Calculated properties

WC gives ZrHfGe$_2$O$_8$ in I$\bar{4}$, No. 82 (remark: doubtful: it includes the strain energy of another functional's geometry) a formation energy from the elements of -2.66 eV atom⁻¹.
BLYP predicts that CoPt2Ni in Pmmm (remark: doubtful: it includes the strain energy of another functional's geometry) has a formation energy from the elements of -0.01 eV atom⁻¹.
WC predicts that In4Al2N4AsP in Cm (remark: doubtful: it includes the strain energy of another functional's geometry) has a formation energy from the elements of -0.21 eV atom⁻¹.
GGA-PBE gives SnGeO$_4$ in Cmmm, No. 65 (remark: doubtful: it includes the strain energy of another functional's geometry) a formation energy from the elements of -1.57 eV atom⁻¹.
PET-OMat-S (machine-learned potential) gives PtPdSi4 in R-3m a formation energy from the elements of -0.18 eV atom⁻¹.
PET-MAD-S 1.6 (machine-learned potential) gives SnCdCu$_2$ in P$\bar{6}$m2, No. 187 a formation energy from the elements of 0.10 eV atom⁻¹.
r²SCAN gives VHf$_2$C$_3$ in P2/m, No. 10 a formation energy from the elements of -0.86 eV atom⁻¹.
MACE-MPA-0 (machine-learned potential) predicts that YLaO$_3$ in P$\bar{3}$m1, No. 164 has a formation energy from the elements of -3.59 eV atom⁻¹.
GGA-PBE predicts that W3Ta3B2P2 in Amm2 has a formation energy from the elements of -0.40 eV atom⁻¹.
GGA-PBEsol predicts that GeSi$_3$ in P3m1, No. 156 (remark: doubtful: it includes the strain energy of another functional's geometry) has a formation energy from the elements of 0.03 eV atom⁻¹.
GGA-PBE predicts that a two-dimensional structure of SnTiSeS$_3$ has a formation energy from the elements of -0.74 eV atom⁻¹.
GGA-PBEsol predicts that VTiSi$_4$ in Amm2, No. 38 has a formation energy from the elements of -0.52 eV atom⁻¹.